Calculated properties

* VO₂ (vanadium(IV) oxide) [C2/m, no. 12]: DFT (r2SCAN) G-modulus 45 GPa, Young's modulus of elasticity 118 GPa
* Be2AsI [I-42d]: DFT (r2SCAN) G-modulus 35 GPa, Young's modulus of elasticity 84 GPa